Simulation summary

Q: What does r2SCAN molecular dynamics give for one impact of a neutral 25 eV Ar atom on Si(100)-(2×1), with one F on each dimer atom (incident along the normal, on a line that passes 1.31 Å from Si 2.5 Å below the top and 0.63 Å from Si 3.9 Å below the top, slab at 0 K, depths below the host's highest atom, negative above it) (remark: one trajectory, not a mean)?
A: The projectile kinetic energy Ek at time 524.6 fs is 0.02 eV.

Q: What does r2SCAN molecular dynamics give for one impact of a neutral 6.8 eV Xe atom on uncovered Pt(111) substrate (30° off normal, 0 K slab, initial line of flight 1.53 and 1.72 Å from two Pt atoms of the top layer, depth z positive into the slab from the outermost host atom) (remark: one trajectory, not a mean)?
A: The projectile kinetic energy Ek at time 122.6 fs is 2.47 eV, the projectile kinetic energy Ek at time 158.6 fs is 2.73 eV, the projectile kinetic energy Ek at time 218.6 fs is 2.97 eV, the projectile kinetic energy Ek at time 248.6 fs is 2.98 eV, the projectile kinetic energy Ek at time 278.6 fs is 2.96 eV and the projectile kinetic energy Ek at time 338.6 fs is 2.90 eV.